DFT results

| Compound | System | Functional | Remark | Molecular adsorption energy (negative if bound) [eV] |
|---|---|---|---|---|
| amorphous SiO$_2$ with 4.1 OH/nm² | GeH4 adsorbed, 1.45 nm² supercell | ωB97M-V//r²SCAN+rVV10 | not checked against measurements; one patch of a glass that a learned potential made; the reference surface relaxed to a lower form; the slab has a lower form | -0.36 |